Simulation summary

ordered GaAs0.8Sb0.2 (R3m, no. 160), +2.4% uniaxial deformation along [0001] / GFN1-xTB (tight binding) / mean atomic volume 25.4 Å³/atom
C1 N1 Nb2 (C2/m, no. 12), +1.5% uniaxial deformation along [100] / PBE / mean atomic volume 11.2 Å³/atom
ordered HfGa0.5Al0.5 (Cmmm, no. 65), (010) biaxial strain, ε = +1% / PET-OMAD-S (machine-learned potential) / mean atomic volume 18.3 Å³/atom
ordered Sc0.5Ga0.5N (C2, no. 5) / PET-OMAD-S (machine-learned potential) / mean atomic volume 10.3 Å³/atom